Calculated properties

crystal; symmetry; case; method; remark; result
beta-NaGaO2; -; Na-on-Ga antisite; DD-RSH-CAM; -; "(-/2-) thermodynamic transition level above the valence band edge 4.61 eV; (-/2-) thermodynamic transition level below the conduction band edge 2.35 eV"
rutile SnO2; P42/mnm; N on O's site next to Nb on Sn's site; HSE06; -; "(+/0) thermodynamic transition level above the valence band edge 1.39 eV; donor ionization energy (+/0) 1.45 eV"
BaSi(PO4)2; C2/m; O vacancy, site 4i at 0.32 0 0.88; DD-RSH-CAM; further charges may be stable; "(2+/0) thermodynamic transition level above the valence band edge 4.65 eV; (2+/0) thermodynamic transition level below the conduction band edge 5.25 eV; (0/2-) thermodynamic transition level above the valence band edge 8.71 eV; (0/2-) thermodynamic transition level below the conduction band edge 1.19 eV"
hexagonal Sn5W8O22; No. 176; W-site vacancy, site 12i at 0.06 0.22 0.56; r2SCAN with HSE06 band edges; further charges may be stable; "(4+/2+) thermodynamic transition level above the valence band edge 0.32 eV; (4+/2+) thermodynamic transition level below the conduction band edge 2.04 eV; (2+/0) thermodynamic transition level above the valence band edge 0.75 eV; (2+/0) thermodynamic transition level below the conduction band edge 1.60 eV; acceptor ionization energy (0/-) 1.23 eV; (0/-) thermodynamic transition level below the conduction band edge 1.13 eV"
tetragonal As2O5; No. 92; W-for-As substitution, site 4a at 0.1 0.1 0; DD-RSH-CAM; further charges may be stable; "(+/0) thermodynamic transition level above the valence band edge 4.04 eV; donor ionization energy (+/0) 1.80 eV"
Zr5Ti7O24; Pc; interstitial H; r2SCAN with HSE06 band edges; further charges may be stable; "(+/-) thermodynamic transition level above the valence band edge 4.03 eV; (+/-) thermodynamic transition level below the conduction band edge 0.81 eV"
BaHfN2; P4/nmm; interstitial Hf; r2SCAN with HSE06 band edges; further charges may be stable; "(+/0) thermodynamic transition level above the valence band edge 2.28 eV; donor ionization energy (+/0) 0.01 eV"
tetragonal Cu2InAlTe4; No. 121; Si-for-Al substitution; r2SCAN+rVV10 with HSE06 band edges; -; "(+/0) thermodynamic transition level above the valence band edge 1.14 eV; donor ionization energy (+/0) 0.05 eV; acceptor ionization energy (0/-) 1.17 eV; (0/-) thermodynamic transition level below the conduction band edge 0.02 eV"
SnGe3O8; Immm; interstitial H; HSE06; -; "(+/0) thermodynamic transition level above the valence band edge 3.28 eV; donor ionization energy (+/0) 0.02 eV"
CaCu2S2; P-3m1; Li on Ca's site; r2SCAN with HSE06 band edges; -; "acceptor ionization energy (0/-) 0.07 eV; (0/-) thermodynamic transition level below the conduction band edge 2.35 eV"
orthorhombic Zr3O3N2; No. 63; Ni-for-Zr substitution, site 4c at 0 0.19 0.25; r2SCAN with HSE06 band edges; -; "(2-/3-) thermodynamic transition level above the valence band edge 3.84 eV; (2-/3-) thermodynamic transition level below the conduction band edge 0.24 eV; (3-/4-) thermodynamic transition level above the valence band edge 4.04 eV; (3-/4-) thermodynamic transition level below the conduction band edge 0.04 eV"
m-HfO2; -; O-site vacancy paired with an Y-for-Hf substitution; HSE06; -; "(+/0) thermodynamic transition level above the valence band edge 3.88 eV; donor ionization energy (+/0) 1.81 eV; acceptor ionization energy (0/-) 4.51 eV; (0/-) thermodynamic transition level below the conduction band edge 1.18 eV; (-/2-) thermodynamic transition level above the valence band edge 5.58 eV; (-/2-) thermodynamic transition level below the conduction band edge 0.11 eV"
orthorhombic Si2(CN2)N2; No. 41; N-on-Si antisite; r2SCAN with HSE06 band edges; -; "(2-/3-) thermodynamic transition level above the valence band edge 4.33 eV; (2-/3-) thermodynamic transition level below the conduction band edge 1.44 eV"
tetragonal SnO; -; N-for-O substitution; r2SCAN+rVV10 with HSE06 band edges; -; "acceptor ionization energy (0/-) 0.11 eV; (0/-) thermodynamic transition level below the conduction band edge 0.16 eV"
2H-SnS2; No. 164; Sn-site vacancy; r2SCAN+rVV10 with HSE06 band edges; -; "(2+/0) thermodynamic transition level above the valence band edge 1.11 eV; (2+/0) thermodynamic transition level below the conduction band edge 1.21 eV; (0/2-) thermodynamic transition level above the valence band edge 2.11 eV; (0/2-) thermodynamic transition level below the conduction band edge 0.21 eV"
α-quartz SiO2; -; Si-site vacancy paired with a C-for-Si substitution; HSE06; "C_Si–v_Si(-3) may not be converged; C_Si–v_Si(-4) may not be converged; C_Si–v_Si can rearrange into a lower defect"; "(3-/4-) thermodynamic transition level above the valence band edge 5.58 eV; (3-/4-) thermodynamic transition level below the conduction band edge 2.20 eV"